formula	space group	method	overall weight of one spin axis in the CB-edge spin texture with the r2SCAN meta-GGA [%]	valley splitting at the valence band maximum (r2SCAN) [meV]
Bi2Ti2O7	P31	r2SCAN with spin-orbit coupling	45	14